O6RhSr2V (I4/m); HSE06; computed band-gap energy 1.67 eV
Au4Pt (I4/mmm); r²SCAN; degree of current spin polarization (negative when minority-spin dominated) 0.00 %; smallest principal plasma frequency 7.07 eV; plasma frequency maximized over polarization directions 7.40 eV; ρλ product 9.8 10⁻¹⁶ Ω m²; (ρλ)_min (best transport axis) 9.4 10⁻¹⁶ Ω m²; resistivity–mean free path product along the least favorable axis 10.7 10⁻¹⁶ Ω m²
Al2Ca3Ge3O12 (C2); r²SCAN; electron DOS mass 0.43 m0; m*_DOS,h 5.76 m0; minimum CB to CB+1 separation ΔE_min around the CBM 2.12 eV; electron effective mass in the lightest direction 0.42 m0; largest principal value of the conduction-band effective mass tensor 0.45 m0; absolute CBM offset between spin channels 0.00 eV
BaCoN (Pnma); r²SCAN; K0 61 GPa
MgO4SiV (Imma); r²SCAN+U; MFP above which phonons contribute half of κL at 300 K from the Boltzmann transport equation with r²SCAN+U 65.6 nm; r2SCAN+U BTE 4ph share of heat-carrying phonon scattering at T = 300 K 3.0 %
O5Rb3Re (P-1), gap: HSE06, wavelength: 589, thickness: 500; r²SCAN with independent particles and HSE06's gap, where absorption reaches 1 per μm; absorption onset (α = 1 μm⁻¹) 4.49 eV
ReGaSi (P4/nmm); r²SCAN; V/N 13.6 Å^3/atom
GeSi5Y3 (P-62m); r²SCAN; formation enthalpy -0.53 eV/atom
AlCrGe (Fdd2); r²SCAN; K0 86 GPa
GaGe3Si4 (Pmm2); r²SCAN; net magnetic moment μ 0.00 Bohr magnetons per atom
Ca3Al4 (Immm); r²SCAN+rVV10; net magnetic moment μ 0.00 Bohr magnetons per atom
Be2MgO3 (Pbcn); Boltzmann equation in r²SCAN; off-diagonal fraction κOD/κL at 300 K (BTE, r2SCAN) 5.12 %; anisotropy factor κ_lat(max)/κ_lat(min) at T = 300 K from the BTE with the r2SCAN meta-GGA 1.15; κ_lat along the lowest-conductivity axis (T = 300 K, BTE, r²SCAN) 15.42 W/(m K); mean relative phonon linewidth at 300 K (BTE, r2SCAN) 1.67 %; directionally averaged lattice contribution to the thermal conductivity at 300 K (DFT, r2SCAN) 16.8 W/(m K)
Al2GaN3 (Pnnm), wavelength: 193, thickness: 2000, diameter: 80, bias: 5, gap: HSE06, bands: semilocal; AMSET (on r²SCAN's bands); electron mobility in the photodiode 1032.3 cm2/V·s; photodiode hole mobility μh 75.6 cm2/V·s
W3Mo2Te6S4 (P1); HSE06; computed lowest direct bandgap 1.57 eV
AgBa2O4 (I4/mmm), spin-orbit: if heavy; r²SCAN with the coupling to phonons; r2SCAN electronic specific heat coefficient γ, including any spin-orbit correction 1.89 mJ/(mol K²)
PbHfTiSnO6 (R3m); r²SCAN with the gap of HSE06, with independent particles; film extinction coefficient at 532 nm 0.00; real part of the film's complex refractive index at 532 nm 2.51
(NO)(PF6) (P21); BSE on r²SCAN; X-ray linear dichroism (XLD) at the oxygen K edge 11.81 Mb; BSE depth of the lowest-energy O K-edge XAS peak below the CBM 8.0 eV
AlNb6Ti2 (P-31m); a learned potential, on a structure that the potential relaxed and DFT didn't; equilibrium volume V0 from ML force field relaxation only (no DFT relaxation) 17.46 Å^3/atom; MLFF formation energy E_form of the MLFF-optimised structure without DFT re-optimisation -0.034 eV/atom; MLP-predicted formation energy with respect to competing phases for a structure relaxed by the MLP only, without DFT 82 meV/atom
InS4 (I-4); time-dependent r²SCAN; main EELS peak energy (TDDFT) 16.6 eV
Ag7Ge2Pd2Ru4SiZn2 (P4/mmm); PBEsol; V/N 14.7 Å^3/atom
B4SSc4Si (P-6m2); r²SCAN; formation enthalpy -1.00 eV/atom
Mg2HgTe3 (Fdd2), temperature: 900, bands: hse06, carriers: holes, doping: 19; AMSET without the carriers' screening of phonons (r²SCAN's bands fitted to HSE06's, with spin-orbit coupling); S (AMSET, p = 10¹⁹ cm⁻³, T = 900 K) 456 μV K⁻¹; peak thermoelectric power factor (PF) for holes calculated with AMSET at 900 K 6.2 μW/(cm K²); doping-optimised p-type AMSET power factor along the most favourable axis at 900 K 7.5 μW/(cm K²); ratio of the maximum p-type power factor along the best axis to the worst-axis power factor at the same carrier concentration (AMSET, 900 K) 1.9; figure of merit zT at 900 K and optimal hole doping, using an assumed value of κl 0.45
GeRu2Ti (P6_3/mmc); r²SCAN; phonon mean free path at which the normalized cumulative κL reaches 0.5 (BTE with r2SCAN, T = 300 K) 4.4 nm; four-phonon (4ph) share of scattering among the phonons responsible for heat transport at 300 K from the Peierls–Boltzmann equation in r2SCAN 13.0 %; relative increase in r²SCAN κ_lat at T = 300 K on removing phonon-isotope scattering 0.7 %
AlRh3Zn2 (Cmmm); r²SCAN; volumetric mass density 9.76 g/cc; formation energy with respect to competing phases 2 meV/atom; cohesive energy per atom 4.53 eV/atom; density of states at the Fermi level 0.33 per eV per atom